Formula & Space group & Method & Direct absorption onset at α = 1 μm⁻¹ [eV] & Theoretical optical absorption onset relative to E$_{g}$ [eV] & Direct absorption onset at α = 10 μm⁻¹ [eV] & α at 589 nm (direct transitions only) [per μm] & Theoretical maximum power conversion efficiency of a 0.5 μm thick solar cell from direct absorption [%] \\
\hline
C$_{13}$H$_{11}$CuN$_{3}$O$_{6}$ & P$\bar{1}$ & r2SCAN+rVV10 shifted to the HSE06 gap & 3.94 & 0.29 & 4.63 & 0.00 & 0.2 \\
KYP4O12 & P21 & r2SCAN shifted to the HSE06 gap & 8.11 & 0.67 & 8.67 & 0.00 & 0.0 \\